DFT results

crystal	case	theory	remark	result
non-crystalline In-Ga oxide of metal composition In:Ga = 1:1	metal atom (of those within 4 Å) whose 1s level changes most at an O vacancy (charge +2)	HSE06 ΔSCF on r2SCAN geometries	not checked against measurements; a learned potential made the glass; without the cell's charged background, about 0.2 eV higher per unit of positive charge; some sites include a lasting rearrangement of the glass	core-level Ga 2p binding-energy shift (relative to its element's mean in the defect-free film, mean over 6 sites where that is Ga) -0.02 eV; core-level Ga 2p binding-energy shift (relative to its element's mean in the defect-free film, lowest of 6 sites where that is Ga) -0.71 eV; core-level Ga 2p binding-energy shift (relative to its element's mean in the defect-free film, highest of 6 sites where that is Ga) 0.61 eV; core-level In 3d binding-energy shift (relative to its element's mean in the defect-free film, mean over 10 sites where that is In) 0.23 eV; core-level In 3d binding-energy shift (relative to its element's mean in the defect-free film, lowest of 10 sites where that is In) -0.68 eV; core-level In 3d binding-energy shift (relative to its element's mean in the defect-free film, highest of 10 sites where that is In) 0.96 eV
non-crystalline Ga-Zn oxide of metal composition Ga:Zn = 1:1	Ga atom (with a share of the trapped electrons; neighbours O at 1.82, 1.92 and 1.96 Å; nearest metal Zn at 2.43 Å; 1.38 Å from the defect) at an O vacancy (charge 0; the missing O was bonded to 2 Ga and 1 Zn; nearest metals Ga at 1.4 Å, Zn at 1.8 Å, Ga at 2.1 Å, Ga at 3.3 Å and Zn at 3.3 Å)	LAK ΔSCF on r2SCAN geometries	not checked against measurements; a learned potential made the glass	core-level Ga 2p binding-energy shift (relative to its element's mean in the defect-free film) -0.42 eV
amorphous In-Ga-Zn oxide (In:Ga:Zn = 1:4:1)	Ga atom (neighbours O at 1.82, 1.87, 1.88 and 1.88 Å; nearest metal Ga at 2.87 Å; 3.72 Å from the defect) at interstitial H (charge +1; as a hydroxyl; nearest metals In at 2.5 Å, In at 2.7 Å, Ga at 3.0 Å, In at 3.2 Å and In at 3.3 Å)	LAK ΔSCF on r2SCAN geometries	not checked against measurements; a learned potential made the glass; without the cell's charged background, about 0.2 eV higher per unit of positive charge	core-level Ga 2p binding-energy shift (relative to its element's mean in the defect-free film) 0.34 eV
InGaZnO4 (amorphous, quench rate = 270 K/ps)	Ga atom (with a share of the trapped electrons; neighbours O at 1.84, 1.96 and 1.99 Å; nearest metal Ga at 2.46 Å; 3.64 Å from the defect) at interstitial H (charge -1; as a hydroxyl; nearest metals Zn at 2.6 Å, In at 2.6 Å, In at 2.7 Å, Ga at 3.0 Å and In at 3.4 Å)	LAK ΔSCF on r2SCAN geometries	not checked against measurements; a learned potential made the glass; metals trap two of the electrons, and in HSE06 such forms are almost never as stable as charge +1; without the cell's charged background, about 0.2 eV higher per unit of positive charge	core-level Ga 2p binding-energy shift (relative to its element's mean in the defect-free film) 0.04 eV
amorphous multicomponent oxide with In, Ga and Zn cations in a mole ratio of 10:1:1	Ga atom (neighbours O at 1.80, 1.87 and 1.90 Å; H at 1.59 Å; nearest metal In at 3.03 Å; 1.59 Å from the defect) at an O vacancy holding one H (charge -1; as H on metal; the missing O was bonded to 2 In and 1 Ga; nearest metals Ga at 2.0 Å, In at 2.7 Å, In at 3.0 Å, In at 3.1 Å and In at 3.4 Å)	LAK ΔSCF on r2SCAN geometries	not checked against measurements; a learned potential made the glass; it may ionize in a larger cell; metals trap two of the electrons, and in HSE06 such forms are almost never as stable as charge +1; includes a lasting rearrangement of the glass; without the cell's charged background, about 0.2 eV higher per unit of positive charge	core-level Ga 2p binding-energy shift (relative to its element's mean in the defect-free film) 0.10 eV
CuAu-I ordered InGaAs2	hydrogen–vacancy defect pair (H_i–V_In), In and Ga in alternate (001) planes (the real alloy is mostly random), charge -2, atom: Ga with 4 As at 2.44 to 2.52 Å, 4.1 Å from the defect	r2SCAN ΔSCF	such values missed their lab check, which had only other elements; one k-point can split like atoms by about 0.3 eV	core-level Ga 2p binding-energy shift (relative to the perfect crystal) -0.58 eV; initial-state part of the Ga 2p shift (relative to the perfect crystal) -0.57 eV; final-state (screening) part of the Ga 2p shift (relative to the perfect crystal) -0.01 eV
amorphous In-Ga-Zn oxide (In:Ga:Zn = 2:1:2)	metal with a share of the trapped electrons at an O vacancy holding one H (charge -1; with two electrons trapped on metals)	r2SCAN ΔSCF	not checked against measurements; a learned potential made the glass; without the cell's charged background, about 0.2 eV higher per unit of positive charge; most sites may ionize in a larger cell; some sites aren't minima in HSE06; some sites include a lasting rearrangement of the glass; most sites are probably less stable than at charge +1	core-level Ga 2p binding-energy shift (relative to its element's mean in the defect-free film, mean over 5 sites where that is Ga) -0.50 eV; core-level Ga 2p binding-energy shift (relative to its element's mean in the defect-free film, lowest of 5 sites where that is Ga) -0.64 eV; core-level Ga 2p binding-energy shift (relative to its element's mean in the defect-free film, highest of 5 sites where that is Ga) -0.39 eV
Ga2O3 in the amorphous phase	Ga atom (with a share of the trapped electrons; neighbours O at 1.93, 1.96 and 2.09 Å; nearest metal Ga at 2.57 Å; 3.83 Å from the defect) at an O vacancy holding one H (charge -1; as H on metal; the missing O was bonded to 3 Ga; nearest metals Ga at 1.8 Å, Ga at 1.9 Å, Ga at 2.4 Å, Ga at 3.3 Å and Ga at 3.6 Å)	HSE06 ΔSCF on r2SCAN geometries	not checked against measurements; a learned potential made the glass; metals trap two of the electrons, and in HSE06 such forms are almost never as stable as charge +1; without the cell's charged background, about 0.2 eV higher per unit of positive charge	core-level Ga 2p binding-energy shift (relative to its element's mean in the defect-free film) -1.44 eV
Al0.25Ga0.75N/GaN(0001) with the Al0.25Ga0.75N coherently strained to the substrate	Ga atom (bonded to 1 H at 1.84 Å and 4 N at 1.98 to 2.04 Å; bonded to the added H; 4.2 Å into the Al0.25Ga0.75N from the interface at the Ga face (0001) of GaN) (the higher in binding energy of 2 such) at interstitial H (charge -1; 4.8 Å into the Al0.25Ga0.75N from the interface at the Ga face (0001) of GaN) in a stack	HSE06 ΔSCF	atoms' shifts narrowly missed their lab check; one small model of the interface; the alloy is an ordered stand-in	core-level Ga 2p binding-energy shift (relative to the same atom without the defect) -0.70 eV
amorphous multicomponent oxide with In, Ga and Zn cations in a mole ratio of 2:2:1	Ga atom (neighbours O at 1.82, 1.83, 1.86 and 1.91 Å; nearest metal Zn at 3.00 Å), undefected host, quenched structure no. 8	LAK ΔSCF on r2SCAN geometries	not checked against measurements; a learned potential made the glass	core-level Ga 2p binding-energy shift (relative to its element's mean in the defect-free film) 0.09 eV
GaN	phosphorus dopant on a nitrogen site (PN), charge 0, atom: Ga with 3 N at 1.94 Å and 1 P at 2.20 Å, 2.2 Å from the defect	r2SCAN ΔSCF	such values missed their lab check, which had only other elements	core-level Ga 2p binding-energy shift (relative to the perfect crystal) -0.14 eV; initial-state part of the Ga 2p shift (relative to the perfect crystal) 0.10 eV; final-state (screening) part of the Ga 2p shift (relative to the perfect crystal) -0.24 eV
amorphous multicomponent oxide with In, Ga and Zn cations in a mole ratio of 1:3:2	Ga atom (with a share of the trapped electrons; neighbours O at 1.90, 1.91 and 1.95 Å; nearest metal Zn at 2.36 Å; 3.81 Å from the defect) at an O vacancy holding one H (charge -1; as H on metal; the missing O was bonded to 2 In, 1 Ga and 1 Zn; nearest metals Ga at 1.8 Å, In at 1.9 Å, Zn at 2.6 Å, In at 3.0 Å and Ga at 3.6 Å)	r2SCAN ΔSCF	not checked against measurements; a learned potential made the glass; it may ionize in a larger cell; metals trap two of the electrons, and in HSE06 such forms are almost never as stable as charge +1; without the cell's charged background, about 0.2 eV higher per unit of positive charge	core-level Ga 2p binding-energy shift (relative to its element's mean in the defect-free film) -1.29 eV
non-crystalline Ga-Zn oxide of metal composition Ga:Zn = 5:1	Ga atom (with a share of the trapped electrons; neighbours O at 1.81, 1.84, 1.85 and 1.85 Å; nearest metal Ga at 2.80 Å; 2.34 Å from the defect) at an O vacancy (charge 0; the missing O was bonded to 2 Ga and 2 Zn; nearest metals Zn at 1.6 Å, Ga at 1.6 Å, Zn at 2.2 Å, Ga at 2.3 Å and Ga at 3.2 Å)	HSE06 ΔSCF on r2SCAN geometries	not checked against measurements; a learned potential made the glass	core-level Ga 2p binding-energy shift (relative to its element's mean in the defect-free film) 0.31 eV
non-crystalline Ga-Zn oxide of metal composition Ga:Zn = 2:1	Ga atom (with a share of the trapped electrons; neighbours O at 1.90, 1.95 and 1.95 Å; nearest metal Ga at 2.50 Å; 1.09 Å from the defect) at an O vacancy holding one H (charge -1; as H on metal; the missing O was bonded to 2 Ga and 2 Zn; nearest metals Ga at 1.1 Å, Ga at 1.7 Å, Zn at 2.5 Å, Ga at 3.2 Å and Zn at 3.4 Å)	r2SCAN ΔSCF	not checked against measurements; a learned potential made the glass; metals trap two of the electrons, and in HSE06 such forms are almost never as stable as charge +1; includes a lasting rearrangement of the glass; without the cell's charged background, about 0.2 eV higher per unit of positive charge	core-level Ga 2p binding-energy shift (relative to its element's mean in the defect-free film) -0.38 eV
amorphous multicomponent oxide with In, Ga and Zn cations in a mole ratio of 2:3:1	metal with a share of the trapped electrons at an O vacancy (charge 0)	LAK ΔSCF on r2SCAN geometries	not checked against measurements; a learned potential made the glass	core-level Ga 2p binding-energy shift (relative to its element's mean in the defect-free film, mean over 7 sites where that is Ga) -0.39 eV; core-level Ga 2p binding-energy shift (relative to its element's mean in the defect-free film, lowest of 7 sites where that is Ga) -0.79 eV; core-level Ga 2p binding-energy shift (relative to its element's mean in the defect-free film, highest of 7 sites where that is Ga) -0.05 eV; scatter (1σ) of the core-level Ga 2p binding-energy shift (over 7 sites where that is Ga) 0.30 eV
Al2O3 on Al0.25Ga0.75N(0001)	Ga atom (bonded to 3 N at 2.02 to 2.04 Å and 1 Al at 2.61 Å; 1.5 Å from the defect's centre; 0.7 Å into the Al0.25Ga0.75N from the interface at the Ga face (0001) of Al0.25Ga0.75N) at an O vacancy (charge 0; 0.8 Å into the amorphous Al2O3 from the interface at the Ga face (0001) of Al0.25Ga0.75N) in a stack	PBEsol ΔSCF on HSE06 geometries	atoms' shifts narrowly missed their lab check; one small model of the interface; the glass has partly ordered	core-level Ga 2p binding-energy shift (relative to the same atom without the defect) -0.49 eV; initial-state part of the Ga 2p shift (relative to the same atom without the defect) -0.04 eV; final-state (screening) part of the Ga 2p shift (relative to the same atom without the defect) -0.45 eV